Computed values

## TlNaO2 (R-3m, #166), P = 1.5 GPa
PBE0@PBE results
calculated band gap: 2.5 eV

## TiMg2SiO6 (R3, #146)
GGA-PBEsol results
remark: doubtful
harmonic average of the effective mass of holes over crystal directions: 1.605 m₀